Computed values

We ran rev-vdW-DF2//r2SCAN+rVV10 on the reaction Si2H6(g) + H* → SiH3* + SiH4(g) (exchange with a surface group; the molecule's Si atom gives one of its own H atoms to the leaving group, and takes the surface's) at a surface Si atom at a step's edge on H-terminated Si(001)-(2×1) stepped surface whose SB step edges are not rebonded (4.73 nm² cell) (remark: not checked against measurements) and found that its adsorption energy before reaction (negative if bound) is -0.31 eV, its reaction energy ΔE, separated reactants → separated products is -0.15 eV, its E(adsorbed products) − E(separated reactants), before desorption is -0.36 eV and its energy of desorption of the gaseous product is 0.21 eV.
When the etch step (*O)2SiF2 + F(g) → (*O)SiF3 + *O• (F• breaking the Si-O back bond, from the Si side; once the site has reacted with 1 HF) on (101) surface of α-cristobalite SiO₂ with 4.9 F/nm² (1.63 nm² cell) is calculated with RPBE//r2SCAN+rVV10 (remark: not checked against measurements), the adsorption energy before reaction (negative if bound) is -0.03 eV, the reaction energy referenced to the separated reactants is -0.70 eV and the minimum ΔE_rxn over the sites sampled (separated reactants → product) is -1.12 eV.